First-principles data

r2SCAN+rVV10 predicts that Y4As3S (I4/mmm) has a bulk modulus B_0 of 88 GPa.
r²SCAN predicts that ZrTaC2 (R-3m) has a bulk modulus B_0 of 284 GPa.
r²SCAN predicts that alpha-Na2PtO3 (C2/c) has a bulk modulus B_0 of 110 GPa.
r²SCAN predicts that Sr2NiSi (R3m) has a bulk modulus B_0 of 24 GPa.
PBEsol predicts that WGeAs (C2/m) has a bulk modulus B_0 of 167 GPa.
r²SCAN gives ordered Ba0.5Sr0.5NbO3 (P4/mmm) a bulk modulus B_0 of 187 GPa.
r²SCAN gives Cd3SeS2 (Cc) a bulk modulus B_0 of 57 GPa.
r²SCAN predicts that ordered PbTe0.5Se0.5 (R-3m) has a bulk modulus B_0 of 46 GPa.
r²SCAN predicts that orthorhombic perovskite yttrium indium oxide has a bulk modulus B_0 of 165 GPa.
r2SCAN+U gives 8H-Ba2CrTaO6 a bulk modulus B_0 of 153 GPa.
r²SCAN gives Y5Sb4S (R-3m) a bulk modulus B_0 of 68 GPa.
r²SCAN predicts that FeRh2Se4 (C2/m) has a bulk modulus B_0 of 80 GPa.
r²SCAN predicts that NdSiBO5 (P31) has a bulk modulus B_0 of 163 GPa.
r²SCAN predicts that Nd2Ho2Ir3 (R-3m) has a bulk modulus B_0 of 99 GPa.
r²SCAN gives Pd5Ga2Ge (Pbam) a bulk modulus B_0 of 147 GPa.
r2SCAN+U gives K2NaVOF5 (I4mm) a bulk modulus B_0 of 51 GPa.
r²SCAN gives CaGa2Sb2O7 (R32) a bulk modulus B_0 of 61 GPa.
r²SCAN predicts that RaAl4O7 (Pnma) has a bulk modulus B_0 of 58 GPa.
r2SCAN+rVV10 predicts that NaCl-type yttrium bismuthide has a bulk modulus B_0 of 61 GPa.
r²SCAN predicts that NiRh2Ga3 (P4/mmm) has a bulk modulus B_0 of 198 GPa.
r²SCAN gives Au2TiIn (Fm-3m) a bulk modulus B_0 of 132 GPa.
r²SCAN gives Sr3ZnIn (P21/m) a bulk modulus B_0 of 20 GPa.
r²SCAN predicts that MgCd2Te3 (Cmc21) has a bulk modulus B_0 of 39 GPa.
r²SCAN predicts that In2SnSe (I-42d) has a bulk modulus B_0 of 40 GPa.
r²SCAN gives CdAl4O7 (C2/c) a bulk modulus B_0 of 140 GPa.
r²SCAN gives Fe23C6 (Fm-3m) a bulk modulus B_0 of 224 GPa.
r²SCAN gives AcAlO3 (Pm-3m) a bulk modulus B_0 of 203 GPa.
r²SCAN gives Rb2LiTbCl6 (Fm-3m) a bulk modulus B_0 of 24 GPa.
r2SCAN+rVV10 predicts that 3R-silver indium oxide has a bulk modulus B_0 of 132 GPa.
r2SCAN+D4 predicts that TiS3 (P21/m) has a bulk modulus B_0 of 41 GPa.
r²SCAN predicts that GdZrB4 (P6/mmm) has a bulk modulus B_0 of 197 GPa.
r2SCAN+U+rVV10 predicts that SrMnCl4 (I41/a) has a bulk modulus B_0 of 37 GPa.